crystal & symmetry & theory & remark & formation energy per atom [eV/atom] & expt. \\
\hline
Ni4Mn3Fe & No. 139 & PET-OMat-S (machine-learned potential) & doubtful: it relaxed to a cell whose proportions differ from the given one's by over 8% & 0.0 & - \\
MgCd2Zn3Se6 & Cm & DFT-r2SCAN & - & -0.9 & - \\
CsMgBi & P4/nmm & BLYP+D3(BJ) & doubtful: it includes the strain energy of another functional's geometry & -0.6 & - \\
LaAgCuGe2 & No. 119 & SevenNet-0 (machine-learned potential) & - & -0.5 & - \\
Ti3W4 & No. 42 & r2SCAN+rVV10 & - & 0.0 & - \\
HfCoSi & No. 129 & DFT (LDA) & doubtful: it includes the strain energy of another functional's geometry & -0.9 & - \\
MgScZnIn & No. 216 & r2SCAN+SOC & doubtful: it includes the strain energy of another functional's geometry & -0.3 & - \\
CsLiCu2Br4 & I222 & r2SCAN+D4+SOC & doubtful: it includes the strain energy of another functional's geometry & -1.2 & - \\
PdAsS & P213 & MACE-MPA-0 (machine-learned potential) & - & -0.4 & - \\
Ti2Cr & No. 139 & r2SCAN+rVV10 & - & 0.2 & - \\
wurtzite CdSe & P63mc & vdW-DF2 & doubtful: it includes the strain energy of another functional's geometry & -0.6 & formation enthalpy -143.8 kJ/mol (α, 298.15 K, second law evaluation, transpiration vapour pressure) \\
Y3GaO & Cmcm & r2SCAN+rVV10 & - & -1.6 & - \\
TaNi5 & No. 65 & DFT-r2SCAN & - & -0.2 & - \\
Ti2Pd2AlSb & No. 122 & mBEEF & doubtful: it includes the strain energy of another functional's geometry & -0.8 & - \\
CsKSiF6 & F-43m & DFT-r2SCAN & - & -3.4 & - \\
SrTaNO2 & No. 46 & DFT-HSE06 & - & -2.5 & - \\
SrGa2B2O7 & No. 155 & r2SCAN+rVV10 & doubtful: it includes the strain energy of another functional's geometry & -2.6 & - \\
RhSb3Se8 & No. 166 & LAK & doubtful: it includes the strain energy of another functional's geometry & -0.2 & - \\
La2Au4CuGa3 & No. 115 & DFT-PBEsol & - & -0.6 & - \\
Ge5SiC & No. 44 & DFT-PBEsol & - & 0.3 & - \\
Nb10Se3O & No. 38 & HSE06+D3(BJ) & - & -0.6 & - \\
Ca2GaGeAs & No. 11 & DFT (LDA) & - & -0.7 & - \\
CuGeAsSe & No. 160 & PET-OMat-S (machine-learned potential) & - & -0.1 & - \\
La2YLu3O9 & No. 156 & DFT-r2SCAN & - & -3.7 & - \\
Zr3Ti3CoSeS & No. 174 & DFT (LDA) & - & -0.9 & - \\
Li2TlAsSe2S2 & Fmm2 & MS-PBEl & doubtful: it relaxed to a cell whose proportions differ from the given one's by over 8% & -0.6 & - \\
Na3LiMn2Br4Cl4 & No. 6 & DFT-HSE06 & - & -1.7 & - \\
YScRuAg & No. 99 & r2SCAN+rVV10 & doubtful: it includes the strain energy of another functional's geometry & -0.5 & - \\
La2Y4Sn3N2 & No. 119 & SevenNet-0 (machine-learned potential) & - & -1.1 & - \\
CuAg3TiTe4 & I222 & DFT-r2SCAN & - & -0.4 & - \\
La5Tl3 & No. 140 & DFT-PBEsol & - & -0.4 & - \\
CaAl3Ge & No. 1 & DFT-PBEsol & - & -0.2 & - \\